{"formula": "C diffusion along the Σ9 (221)[11̄0] STGB in fcc Rh", "xc": "DFT (PBEsol)", "remark": "the same calculation in r2SCAN missed its lab check", "energy of substitutional C above the most favourable C configuration there [eV]": 1.37, "E(C_i) − E(most stable C state there) [eV]": 0.00}
{"formula": "C diffusion along the Σ5(210)[001] symmetric tilt GB in bcc Nb", "xc": "DFT (PBEsol)", "remark": "the same calculation in r2SCAN missed its lab check", "energy of substitutional C above the most favourable C configuration there [eV]": 1.34, "E(C_i) − E(most stable C state there) [eV]": 0.00}